Simulation summary

Compound; Space group; System; Method; Remark; Result; lab value
Ti₂N₂O (010) surface; Cmc2₁, no. 36; thickness t = 12.1 Å; PW91; -; conduction band minimum below the vacuum level 2.39 eV; -
Cr (chromium metal); -; (111) film, thickness ≈ 7 Å; LDA; -; work function φ 4.46 eV; -
SnGeSeTe (112̄0) surface; R3m, no. 160; thickness t = 4.2 Å; HSE03; -; calculated VBM–CBM gap 1.13 eV; -
InScSi₂O₇; C2, no. 5; -; PBE; -; conduction-band effective mass 0.54 mₑ; -
Mg4SnGeSi2N8; P1; -; PBEsol; -; "D_calc 4.049 g/cm3; mean nearest-neighbour (NN) spacing 1.869 Å; cell length a 5.157 Å; b 5.474 Å; c 6.637 Å; average bond length from Ge to its 4 closest atoms 1.860 Å"; -
D0a Ni₃Mo (100) surface; -; thickness t = 8.4 Å; PBEsol; -; work function φ 5.11 eV; -
NiCuLa₄O₈; Cmmm, no. 65; -; PBEsol; -; net magnetization 0.06 μB per atom; -
2H epsilon-gallium(II) selenide; -; sheet, 1-layer; LDA; -; conduction band minimum below the vacuum level 4.20 eV; GaSe (phase not stated): electron affinity = 3.35 eV
CuAu-ordered Ga₀.₅Al₀.₅N; -; Ga_Al[0], 32-atom simulation cell; PBE0; -; "calculated widest band gap in the vicinity of the Fermi level 4.806 eV; calculated energy gap between occupied and unoccupied states 4.806 eV"; -
Al₄CuRh (100) surface; I422, no. 97; thickness t = 12.1 Å; r2SCAN; doubtful: it includes the strain energy of another functional's geometry; specific surface energy 1.60 J/m2; -
Si₃C (112̄0) surface; P3m1, no. 156; thickness t = 8.4 Å; r2SCAN; -; specific surface energy 0.70 J/m2; -
MoW₂GeSi₅; Cm, no. 8; -; PBEsol; -; density of states N(E) averaged over approximately E_F ± 0.2 eV 0.095 states/eV per atom; -
TiSe; Pnma; (100) surface, 9.6 Å film; PBEsol; doubtful: the cells may differ in a second way, such as a distortion that only some of them made, so their differences needn't come from the stated change; work function φ 4.73 eV; -
Al₂Zn; P3̄m1, no. 164; Cᵢ[0], supercell size: 24 atoms, chemical potential limit: Zn-rich; PBE; doubtful: it includes the strain energy of another functional's geometry; energy of formation 1.38 eV; -
MnP-type nickel monosilicide (100) surface; -; thickness t = 5.0 Å; MACE-MPA-0 (machine-learned potential); -; specific surface energy 1.99 J/m2; -
TaN (tantalum mononitride); P6̄2m, no. 189; -; MACE-MPA-0 (machine-learned potential); -; ΔH_f -1.04 eV atom⁻¹; TaN (phase not stated): formation enthalpy = -243.3 kJ/mol (298 K)
ordered Sn₀.₂₅Ge₀.₇₅ (101̄0) surface; P3̄m1, no. 164; film thickness: 14.4 Å, termination: H; PBE0+D3(BJ)-ATM; -; calculated VBM–CBM gap 1.41 eV; -
LiAg2; P2/m; (001) surface, 20.2 Å film; PBE; -; density of states N(E) averaged over approximately E_F ± 0.2 eV 0.298 states/eV per atom; -
ordered Ga₀.₅Al₀.₅P (112̄0) surface; P3m1, no. 156; thickness t = 5.8 Å; revPBE+D3; -; conduction band minimum below the vacuum level 4.40 eV; -
GaIn₂PAs₂ (010) surface; Cm, no. 8; thickness t = 8.3 Å; WC; -; E_vac − E_VBM 4.99 eV; -
InScYN₃ (110) surface; I4mm, no. 107; thickness t = 9.3 Å; LDA; -; E_vac − E_VBM 4.07 eV; -
Sn₂Si₃GeN₈; Pm, no. 6; -; r2SCAN; -; ΔH_f -0.46 eV atom⁻¹; -
ordered Si₀.₁₂₅Ge₀.₈₇₅; Cmm2, no. 35; (110) biaxial strain, ε_∥ = -1%; PBEsol; -; "cell length a 7.913 Å; b 8.033 Å; c 5.595 Å"; -
CdZnBeTe₃; Cc, no. 9; -; r2SCAN; -; "highest Γ-point phonon frequency of the simulation cell 439.9 cm^-1; mixing energy relative to BeZn₂Te₃ and BeCd₂Te₃ in the Imm2 structure 4.645 meV per atom"; -